Simulation summary

* orthorhombic Fe₃Sb in Pmmn: r2SCAN (remark: the magnetic order is undecided) net magnetic moment 1.93 μB per atom
* tetragonal Cu₄Au₇Ge in P4/mmm: r2SCAN bulk modulus 149 GPa